Si, Sb_Si–Pt_Si complex, lowest-energy configuration for each charge state; DD-r²SCAN (remark: the spin is unsure); Ω_rel at q = 0 10.5 Å3; minimum dE_f/dε over defect orientations for biaxial tensile strain in the (001) plane, charge state 0 -149 meV/%; upper bound over defect orientations of the formation energy change per unit tensile biaxial strain in the (001) plane, defect charge 0 -49 meV/%; strain derivative of the defect formation energy for uniaxial stress along [110] (tensile strain positive), charge state 0, minimum over defect orientations -95 meV/%; strain derivative of the defect formation energy for uniaxial stress along [110] (tensile strain positive), charge state 0, maximum over defect orientations 30 meV/%
non-crystalline Ga-Zn oxide of metal composition Ga:Zn = 5:1, O atom (bonded to 2 Ga and 1 Zn; 3.59 Å from the defect) at interstitial H (charge +1; as a hydroxyl; nearest metals Ga at 2.5 Å, Ga at 2.6 Å, Ga at 2.6 Å, Ga at 2.7 Å and Ga at 3.3 Å); LAK on r²SCAN geometries (remark: such values missed their lab check; a learned potential made the glass; includes a lasting rearrangement of the glass); C_Q(¹⁷O) 5.16 MHz
beta-Si3N4, Si_N–O_N complex, charge -1, spin 1/2, on the N site with 3 Si at a mean 1.74 Å and the N site with 3 Si at a mean 1.74 Å, about C1 symmetry, nucleus: N with 3 Si at 1.72 to 1.78 Å, 1.78 Å from the atom with the most spin; HSE06; spin-up minus spin-down p occupation in the atom's PAW sphere 0.020 electrons
aqueous-phase reaction in which the HO2⁻ anion oxidizes the Si-H bond of a Si(SiH3)3-H cluster used to model silicon, no extra waters treated explicitly, 1 molar etchant, oxidation in multiple steps; ωB97M-V/SMD//B3LYP-D4 (remark: this method missed its lab check; probably too high, as this functional overestimates saddles with a long O-O bond; with so few waters the separated reactants lie too high, so the etchant seems too reactive); Gibbs free energy of TS2 (H–O bond formation, Si–H and O–O bond cleavage) relative to the separated reactants at 25 °C 67.5 kJ/mol
zircon-type HfSiO4, P_Si–P_Si complex, charge -1, spin 1/2, about C1 symmetry, nucleus: O with 1 P at 1.74 Å and 2 Hf at 2.15 to 2.24 Å, 1.74 Å from the atom with the most spin; DD-PBE0 on HSE06 geometries (remark: this charge is never the stable one); a_iso(¹⁷O) -76.4 MHz; electron–nuclear dipolar coupling constant T for ¹⁷O (A∥ = A_iso + 2T) -10.2 MHz; quadrupolar coupling constant χ of oxygen-17 -5.78 MHz; net unpaired spin inside the atomic Voronoi polyhedron 0.074 electrons
clean In0.5Ga0.5As(110) surface, etch step CH3Cl(g) → CH3 (on 1 As) + Cl (on 1 In) (CH3Cl breaking its C-Cl bond), 1.46 nm² surface cell; r²SCAN+rVV10 (remark: not checked against measurements; the alloy is an ordered stand-in); reactant adsorption energy (negative if bound) -0.58 eV; E(product) − E(separated reactants) -1.49 eV
Sc diffusion along the Σ5 (310)[001] symmetric tilt grain boundary in fcc Rh; r²SCAN (remark: this method missed its lab check); relative energy of substitutional Sc, referenced to the most stable Sc state there 0.00 eV; relative energy of the substitutional Sc–vacancy pair on Rh sites, referenced to the most stable Sc state there 1.23 eV; ΔE of the Sc interstitial or interstitialcy vs. the most stable Sc configuration there 0.91 eV
amorphous In-Ga-Zn oxide (In:Ga:Zn = 5:1:6), In atom (bonded to 5 O; 2.96 Å from the defect) at an O vacancy holding two H (charge 0; as two H on metals; the missing O was bonded to 1 In and 2 Zn; nearest metals Zn at 1.9 Å, In at 2.1 Å, Zn at 2.1 Å, Zn at 2.8 Å and Zn at 3.0 Å); HSE06 on r²SCAN geometries (remark: such values missed their lab check, which had only other elements; a learned potential made the glass; includes a lasting rearrangement of the glass); ¹¹⁵In quadrupole coupling C_Q (eQV_zz/h) -183 MHz
a regular Si atom (as a self-trapping site) near the interface of SiO2 on Si(001) (model 4), 1.9 Å into the amorphous SiO2 from interface 1, at a site bonded to 4 O; HSE06 (remark: one site in one model; shallow levels aren't counted); defect charge stable across the Si bandgap 0.00 e
cubic SrO(210) (Fm-3m), bulk cleaved between layers separated by 1.15 Å, 16.2 Å slab with Sr and O in each outermost layer, after relaxation in the 1×1 cell, O lying 0.09 Å inward of the outermost atom; r²SCAN (remark: may depend on the slab's thickness); atomic displacement along the outward surface normal from the bulk-truncated position -0.16 Å; lateral atomic relaxation from the bulk-truncated position 0.18 Å; QTAIM atomic charge -1.54 e; closest O-Sr contact 2.36 Å
NiSi2 (Fm-3m), cleavage on the (100) plane, fluorite-type structure, cut between atomic planes 1.35 Å apart, with Si outermost on one side and Ni on the other; PBEsol on rescaled r²SCAN geometries (remark: not checked against measurements); relaxed cleavage energy (sum over both faces, 1×1 cell) 3.62 J m⁻²; sum of the unrelaxed surface energies of the two cleavage faces (γ_1 + γ_2) 4.02 J m⁻²; maximum traction under rigid separation (estimated at the r2SCAN peak-traction opening) 26.1 GPa
non-crystalline In-Ga oxide of metal composition In:Ga = 1:1, In atom (bonded to 5 O; 3.50 Å from the defect) at an O vacancy with one H 2.1 Å away (charge -1; as H on metal; the missing O was bonded to 1 In and 2 Ga; the metals nearest to the vacant site are Ga at 1.4 Å, In at 1.7 Å, Ga at 2.5 Å, Ga at 3.4 Å and Ga at 3.4 Å); LAK on r²SCAN geometries (remark: such values missed their lab check, which had only other elements; a learned potential made the glass; the structure isn't a minimum in HSE06; metals trap two of the electrons, and in HSE06 such forms are almost never as stable as charge +1); ¹¹⁵In quadrupole coupling C_Q (eQV_zz/h) 119 MHz